{"compound": "Zr4AlGe", "space_group": "I422", "method": "isotropic Eliashberg theory in PBEsol", "isotropic Eliashberg T_c [K]": 0.2}